Calculated properties

Calculations on RbHgAlSe3 in No. 14 (temperature: 300) with DFT-r2SCAN yield a largest eigenvalue of κ_lat (r2SCAN, phonon BTE, T = 300 K) of 0.55 W/m-K, a Tr(κL)/3 of the isotopically pure material at 300 K (BTE, r2SCAN functional) of 0.34 W/m-K, a Γ_4ph/Γ_total of heat-carrying phonons at 300 K (r2SCAN, BTE) of 20.0 %, a MFP below which phonons contribute 50% of κ_lat at 300 K (r²SCAN, BTE) of 6.9 nm, a κ_lat along the a axis at 300 K from the phonon Boltzmann equation in r2SCAN of 0.28 W/m-K and a BTE-calculated b-direction phonon thermal conductivity κph at 300 K in r2SCAN of 0.20 W/m-K.

Calculations on iridium diphosphide in No. 14 (temperature: 300) with DFT-r2SCAN yield a largest eigenvalue of κ_lat (r2SCAN, phonon BTE, T = 300 K) of 53.71 W/m-K, a Tr(κL)/3 of the isotopically pure material at 300 K (BTE, r2SCAN functional) of 51.60 W/m-K, a Γ_4ph/Γ_total of heat-carrying phonons at 300 K (r2SCAN, BTE) of 1.4 %, a MFP below which phonons contribute 50% of κ_lat at 300 K (r²SCAN, BTE) of 288.9 nm, a κ_lat along the a axis at 300 K from the phonon Boltzmann equation in r2SCAN of 46.30 W/m-K and a BTE-calculated b-direction phonon thermal conductivity κph at 300 K in r2SCAN of 53.71 W/m-K.

Calculations on NaYCd2S4 in P-3m1 (temperature: 300) with DFT-r2SCAN yield a largest eigenvalue of κ_lat (r2SCAN, phonon BTE, T = 300 K) of 4.48 W/m-K, a Tr(κL)/3 of the isotopically pure material at 300 K (BTE, r2SCAN functional) of 3.68 W/m-K, a Γ_4ph/Γ_total of heat-carrying phonons at 300 K (r2SCAN, BTE) of 9.9 %, a MFP below which phonons contribute 50% of κ_lat at 300 K (r²SCAN, BTE) of 22.0 nm, a κ_lat along the a axis at 300 K from the phonon Boltzmann equation in r2SCAN of 4.48 W/m-K and a BTE-calculated b-direction phonon thermal conductivity κph at 300 K in r2SCAN of 4.48 W/m-K.

Calculations on ZnAlBS4 in No. 82 with DFT-r2SCAN yield a largest eigenvalue of κ_lat (r2SCAN, phonon BTE, T = 300 K) of 16.36 W/m-K.

Calculations on Mg2SeS in No. 115 (temperature: 300) with DFT-r2SCAN yield a largest eigenvalue of κ_lat (r2SCAN, phonon BTE, T = 300 K) of 22.41 W/m-K, a Tr(κL)/3 of the isotopically pure material at 300 K (BTE, r2SCAN functional) of 22.35 W/m-K, a Γ_4ph/Γ_total of heat-carrying phonons at 300 K (r2SCAN, BTE) of 10.6 %, a MFP below which phonons contribute 50% of κ_lat at 300 K (r²SCAN, BTE) of 105.0 nm, a κ_lat along the a axis at 300 K from the phonon Boltzmann equation in r2SCAN of 22.41 W/m-K and a BTE-calculated b-direction phonon thermal conductivity κph at 300 K in r2SCAN of 22.41 W/m-K.

Calculations on CuBeAlO3 in No. 160 (temperature: 300, grain: 20) with DFT-r2SCAN yield a largest eigenvalue of κ_lat (r2SCAN, phonon BTE, T = 300 K) of 73.62 W/m-K, a Tr(κL)/3 of the isotopically pure material at 300 K (BTE, r2SCAN functional) of 70.76 W/m-K, a Γ_4ph/Γ_total of heat-carrying phonons at 300 K (r2SCAN, BTE) of 6.6 %, a MFP below which phonons contribute 50% of κ_lat at 300 K (r²SCAN, BTE) of 66.9 nm, a κ_lat along the a axis at 300 K from the phonon Boltzmann equation in r2SCAN of 73.62 W/m-K and a BTE-calculated b-direction phonon thermal conductivity κph at 300 K in r2SCAN of 73.62 W/m-K.

Calculations on KSi2P3 in No. 15 (temperature: 300) with DFT-r2SCAN yield a largest eigenvalue of κ_lat (r2SCAN, phonon BTE, T = 300 K) of 3.63 W/m-K, a Tr(κL)/3 of the isotopically pure material at 300 K (BTE, r2SCAN functional) of 2.70 W/m-K, a Γ_4ph/Γ_total of heat-carrying phonons at 300 K (r2SCAN, BTE) of 12.1 %, a MFP below which phonons contribute 50% of κ_lat at 300 K (r²SCAN, BTE) of 19.1 nm, a κ_lat along the a axis at 300 K from the phonon Boltzmann equation in r2SCAN of 3.63 W/m-K and a BTE-calculated b-direction phonon thermal conductivity κph at 300 K in r2SCAN of 3.54 W/m-K.

Calculations on W3MoTe2Se6 in No. 160 (temperature: 300) with r2SCAN+rVV10 yield a largest eigenvalue of κ_lat (r2SCAN, phonon BTE, T = 300 K) of 27.09 W/m-K, a Tr(κL)/3 of the isotopically pure material at 300 K (BTE, r2SCAN functional) of 19.27 W/m-K, a Γ_4ph/Γ_total of heat-carrying phonons at 300 K (r2SCAN, BTE) of 2.0 %, a MFP below which phonons contribute 50% of κ_lat at 300 K (r²SCAN, BTE) of 143.7 nm, a κ_lat along the a axis at 300 K from the phonon Boltzmann equation in r2SCAN of 27.09 W/m-K and a BTE-calculated b-direction phonon thermal conductivity κph at 300 K in r2SCAN of 27.09 W/m-K.

Calculations on CsInSb4 in No. 62 (temperature: 300) with DFT-r2SCAN yield a largest eigenvalue of κ_lat (r2SCAN, phonon BTE, T = 300 K) of 2.63 W/m-K, a Tr(κL)/3 of the isotopically pure material at 300 K (BTE, r2SCAN functional) of 1.25 W/m-K, a Γ_4ph/Γ_total of heat-carrying phonons at 300 K (r2SCAN, BTE) of 17.3 %, a MFP below which phonons contribute 50% of κ_lat at 300 K (r²SCAN, BTE) of 14.2 nm, a κ_lat along the a axis at 300 K from the phonon Boltzmann equation in r2SCAN of 0.58 W/m-K and a BTE-calculated b-direction phonon thermal conductivity κph at 300 K in r2SCAN of 2.63 W/m-K.

Calculations on Mg3VS4 in No. 123 (temperature: 300, grain: 20) with r2SCAN+rVV10 (remark: without scattering by spins) yield a largest eigenvalue of κ_lat (r2SCAN, phonon BTE, T = 300 K) of 19.42 W/m-K, a Tr(κL)/3 of the isotopically pure material at 300 K (BTE, r2SCAN functional) of 17.39 W/m-K, a κ_lat along the a axis at 300 K from the phonon Boltzmann equation in r2SCAN of 19.42 W/m-K, a BTE-calculated b-direction phonon thermal conductivity κph at 300 K in r2SCAN of 19.42 W/m-K and a κph ∥ c (300 K, BTE, r2SCAN) of 11.58 W/m-K.

With DFT-r2SCAN, we obtain for ZrMo2N4 in No. 9 (temperature: 300) a largest eigenvalue of κ_lat (r2SCAN, phonon BTE, T = 300 K) of 25.19 W/m-K, a Tr(κL)/3 of the isotopically pure material at 300 K (BTE, r2SCAN functional) of 22.87 W/m-K, a Γ_4ph/Γ_total of heat-carrying phonons at 300 K (r2SCAN, BTE) of 3.6 %, a MFP below which phonons contribute 50% of κ_lat at 300 K (r²SCAN, BTE) of 64.1 nm, a κ_lat along the a axis at 300 K from the phonon Boltzmann equation in r2SCAN of 16.10 W/m-K and a BTE-calculated b-direction phonon thermal conductivity κph at 300 K in r2SCAN of 20.35 W/m-K.

With DFT-r2SCAN, we obtain for zinc-blende ruthenium monocarbide (temperature: 300) a largest eigenvalue of κ_lat (r2SCAN, phonon BTE, T = 300 K) of 133.99 W/m-K, a Tr(κL)/3 of the isotopically pure material at 300 K (BTE, r2SCAN functional) of 169.75 W/m-K, a Γ_4ph/Γ_total of heat-carrying phonons at 300 K (r2SCAN, BTE) of 6.7 %, a MFP below which phonons contribute 50% of κ_lat at 300 K (r²SCAN, BTE) of 206.5 nm, a κ_lat along the a axis at 300 K from the phonon Boltzmann equation in r2SCAN of 133.99 W/m-K and a BTE-calculated b-direction phonon thermal conductivity κph at 300 K in r2SCAN of 133.99 W/m-K.

With DFT-r2SCAN, we obtain for IrPTe in No. 29 (temperature: 300) a largest eigenvalue of κ_lat (r2SCAN, phonon BTE, T = 300 K) of 34.70 W/m-K, a Tr(κL)/3 of the isotopically pure material at 300 K (BTE, r2SCAN functional) of 35.10 W/m-K, a 4ph share of heat-carrying phonon scattering at T = 300 K in r2SCAN of 5 %, a MFP below which phonons contribute 50% of κ_lat at 300 K (r²SCAN, BTE) of 137.1 nm, a κ_lat along the a axis at 300 K from the phonon Boltzmann equation in r2SCAN of 32.50 W/m-K and a BTE-calculated b-direction phonon thermal conductivity κph at 300 K in r2SCAN of 28.51 W/m-K.

With r2SCAN+rVV10, we obtain for Ga2SiTe in No. 122 (temperature: 300) a largest eigenvalue of κ_lat (r2SCAN, phonon BTE, T = 300 K) of 12.71 W/m-K, a Tr(κL)/3 of the isotopically pure material at 300 K (BTE, r2SCAN functional) of 12.57 W/m-K, a Γ_4ph/Γ_total of heat-carrying phonons at 300 K (r2SCAN, BTE) of 10.3 %, a MFP below which phonons contribute 50% of κ_lat at 300 K (r²SCAN, BTE) of 158.6 nm, a κ_lat along the a axis at 300 K from the phonon Boltzmann equation in r2SCAN of 12.71 W/m-K and a BTE-calculated b-direction phonon thermal conductivity κph at 300 K in r2SCAN of 12.71 W/m-K.

Calculations on SrZn2N2 in No. 164 with DFT-r2SCAN yield a largest eigenvalue of κ_lat (r2SCAN, phonon BTE, T = 300 K) of 8.93 W/m-K.

Calculations on La2Hf2O5S2 in No. 139 with DFT-r2SCAN yield a largest eigenvalue of κ_lat (r2SCAN, phonon BTE, T = 300 K) of 11.90 W/m-K.

Calculations on jadeite (NaAlSi2O6) in No. 15 (temperature: 300) with DFT-r2SCAN yield a largest eigenvalue of κ_lat (r2SCAN, phonon BTE, T = 300 K) of 12.35 W/m-K, a Tr(κL)/3 of the isotopically pure material at 300 K (BTE, r2SCAN functional) of 9.64 W/m-K, a Γ_4ph/Γ_total of heat-carrying phonons at 300 K (r2SCAN, BTE) of 7.3 %, a MFP below which phonons contribute 50% of κ_lat at 300 K (r²SCAN, BTE) of 38.4 nm, a κ_lat along the a axis at 300 K from the phonon Boltzmann equation in r2SCAN of 8.23 W/m-K and a BTE-calculated b-direction phonon thermal conductivity κph at 300 K in r2SCAN of 8.27 W/m-K. Experimentally, it has a thermal conductivity of 6.661 W/(m K) (jadeite).

With r2SCAN+rVV10, we obtain for Cd2AsI in No. 26 a largest eigenvalue of κ_lat (r2SCAN, phonon BTE, T = 300 K) of 0.93 W/m-K.

Calculations on ZnBe2Te3 in Imm2 (temperature: 300) with DFT-r2SCAN yield a largest eigenvalue of κ_lat (r2SCAN, phonon BTE, T = 300 K) of 24.04 W/m-K, a Tr(κL)/3 of the isotopically pure material at 300 K (BTE, r2SCAN functional) of 22.74 W/m-K, a Γ_4ph/Γ_total of heat-carrying phonons at 300 K (r2SCAN, BTE) of 8.0 %, a MFP below which phonons contribute 50% of κ_lat at 300 K (r²SCAN, BTE) of 148.2 nm, a κ_lat along the a axis at 300 K from the phonon Boltzmann equation in r2SCAN of 18.24 W/m-K and a BTE-calculated b-direction phonon thermal conductivity κph at 300 K in r2SCAN of 24.04 W/m-K.

Calculations on sodium metaborate in No. 167 (temperature: 300) with DFT-r2SCAN yield a largest eigenvalue of κ_lat (r2SCAN, phonon BTE, T = 300 K) of 1.29 W/m-K, a Tr(κL)/3 of the isotopically pure material at 300 K (BTE, r2SCAN functional) of 1.31 W/m-K, a Γ_4ph/Γ_total of heat-carrying phonons at 300 K (r2SCAN, BTE) of 20.0 %, a MFP below which phonons contribute 50% of κ_lat at 300 K (r²SCAN, BTE) of 4.1 nm, a κ_lat along the a axis at 300 K from the phonon Boltzmann equation in r2SCAN of 1.29 W/m-K and a BTE-calculated b-direction phonon thermal conductivity κph at 300 K in r2SCAN of 1.29 W/m-K.

Calculations on germanium(II) oxide in No. 19 with DFT-r2SCAN yield a largest eigenvalue of κ_lat (r2SCAN, phonon BTE, T = 300 K) of 2.75 W/m-K.

Calculations on HgCdS2 in No. 115 (temperature: 300) with r2SCAN+rVV10 yield a largest eigenvalue of κ_lat (r2SCAN, phonon BTE, T = 300 K) of 1.13 W/m-K, a Tr(κL)/3 of the isotopically pure material at 300 K (BTE, r2SCAN functional) of 0.99 W/m-K, a four-phonon contribution to the total scattering rate of heat-carrying phonons at 300 K (dispersion-corrected r2SCAN) of 45 %, a MFP below which phonons contribute 50% of κ_lat at 300 K (r²SCAN, BTE) of 5.6 nm, a κ_lat along the a axis at 300 K from the phonon Boltzmann equation in r2SCAN of 1.13 W/m-K and a BTE-calculated b-direction phonon thermal conductivity κph at 300 K in r2SCAN of 1.13 W/m-K.

With r2SCAN+rVV10, we obtain for PtSiS in No. 198 (temperature: 300) a largest eigenvalue of κ_lat (r2SCAN, phonon BTE, T = 300 K) of 45.03 W/m-K, a Tr(κL)/3 of the isotopically pure material at 300 K (BTE, r2SCAN functional) of 46.27 W/m-K, a Γ_4ph/Γ_total of heat-carrying phonons at 300 K (r2SCAN, BTE) of 4.0 %, a MFP below which phonons contribute 50% of κ_lat at 300 K (r²SCAN, BTE) of 268.4 nm, a κ_lat along the a axis at 300 K from the phonon Boltzmann equation in r2SCAN of 45.03 W/m-K and a BTE-calculated b-direction phonon thermal conductivity κph at 300 K in r2SCAN of 45.03 W/m-K.

Calculations on La3Au3BiSb3 in No. 5 with DFT-r2SCAN yield a largest eigenvalue of κ_lat (r2SCAN, phonon BTE, T = 300 K) of 1.51 W/m-K.